DFT results

monoclinic Al3GaIn4N8 (Pm) | SevenNet-0 (machine-learned potential) | bulk modulus 158 GPa
SnGeSe4 (P2/m), sheet, 2 layers | r²SCAN+D3(BJ) | electron affinity 5.71 eV
tetragonal Hf5N6Ti (P4/mmm) | PBE | density of states within about 0.4 eV of the Fermi level 0.333 states/eV per atom
(1 1 0) cubic TeZn surface, 6.4 Å film | LDA+U (remark: doubtful: it includes the strain energy of another functional's geometry) | surface energy 0.47 J/m²; vs experiment: surface energy = 0.56 J/m² ((110) face, fracture energy, fracture experiments)